First-principles data

R-3m Ti5Al2C3(0001) on P21/m HfSe3(001)
functional: r²SCAN+rVV10
remark: this method failed a lab check: work of separation
work of separation W_sep: 3.14 J/m²